Calculated properties

Calculations on hexagonal HLuS [P-6m2] (on the lattice of YSH) with AM05 yield a calculated energy gap of 1.29 eV.